At the r2SCAN+D3(BJ) level, Be2Al2Si2P5N in No. 1 (remark: doubtful: it includes the strain energy of another functional's geometry) shows a formation enthalpy of -0.52 eV/atom.